First-principles data

With HSE06 hybrid DFT, we obtain for a (110) surface slab of Al4 Co1 Ir5 (thickness ≈ 8 Å, Cu substituted for the outermost Co) an E_vac − E_F of 5.0 eV.

With GGA-PBEsol, we obtain for a (1 1 0)-oriented surface of ordered Ba₀.₅Sr₀.₂₅Ca₀.₂₅ (P4mm, tetragonal) (t_film = 6.8 Å) an E_vac − E_F of 2.5 eV.

Calculations on a (110) surface slab of Ga1 Mg1 Ru1 (thickness ≈ 14 Å, In substituted for the outermost Ga) with HISS yield an E_vac − E_F of 4.3 eV.

With LAK, we obtain for sulfur on the chlorine site (site 3 of 3) in a sheet of Cl3 I1 N1 V1 (16.7% S substitution) (remark: doubtful) an E_vac − E_F of 6.7 eV.

With HSE06 hybrid DFT, we obtain for a (112̄0)-oriented surface of Au2 Ga2 Sc1 Y1 (P3̄m1, trigonal) (t_film = 4.4 Å) an E_vac − E_F of 4.0 eV.

With HSE12+SOC, we obtain for the (10-10) surface of Hf2VN3 (P-3m1) (8.1 Å film) (remark: doubtful) an E_vac − E_F of 3.7 eV.

Calculations on a (1 0 0)-oriented surface of Si1 Ta1 Zr1 (P4/nmm, tetragonal) (t_film = 9.5 Å) with r2SCAN+SOC yield an E_vac − E_F of 4.0 eV.

With PBEsol+U, we obtain for the (100) surface of PrTiGe (P4/nmm) (4.0 Å film) an E_vac − E_F of 3.0 eV.

With GGA-PBEsol, we obtain for a (112̄0)-oriented surface of Co1 Ga4 Ru2 Sc1 (R3̄m, rhombohedral) (t_film = 4.2 Å) an E_vac − E_F of 4.2 eV.

Calculations on the (110) surface of TaMo (I4/mmm) (8.0 Å film) with HSE06 hybrid DFT yield an E_vac − E_F of 3.9 eV.

With GGA-PBEsol, we obtain for a (112̄0)-oriented surface of Al3 Cu1 Pd2 (P3̄m1, trigonal) (t_film = 4.3 Å) an E_vac − E_F of 4.8 eV.

Calculations on the (100) surface of CaCuSn (P4/nmm) (4.4 Å film) with SOGGA yield an E_vac − E_F of 3.4 eV.